intermetallic Fe9CoPt2 (space group P2/m, monoclinic)
functional: DFT (LDA)
remark: doubtful: it includes the strain energy of another functional's geometry
formation energy: 0.06 eV atom⁻¹

BaHfO6SrTi (space group Pmmm, orthorhombic)
functional: LAK
remark: doubtful: it includes the strain energy of another functional's geometry
formation energy: -3.60 eV atom⁻¹

intermetallic CoFe (space group Imma, orthorhombic)
functional: DFT-PBEsol
formation energy: -0.01 eV atom⁻¹

Co3B (space group Pnma)
functional: optB86b-vdW
remark: doubtful: it includes the strain energy of another functional's geometry
formation energy: -0.19 eV atom⁻¹

Hf3S3SeTe2 (space group P31m, trigonal)
functional: MACE-MPA-0 (machine-learned potential)
remark: doubtful: it includes the strain energy of another functional's geometry
formation energy: -1.28 eV atom⁻¹

Ga6In6S6SeTe5 (space group P31m, trigonal)
functional: DFT (LDA)
remark: doubtful: it includes the strain energy of another functional's geometry
formation energy: -0.43 eV atom⁻¹

Pt3S2Se4, sheet
functional: PET-OMAD-S (machine-learned potential)
formation energy: -0.38 eV atom⁻¹

WSn3S8 (tungsten tin sulfide) (space group R-3m, rhombohedral)
functional: MACE-MPA-0 (machine-learned potential)
formation energy: -0.39 eV atom⁻¹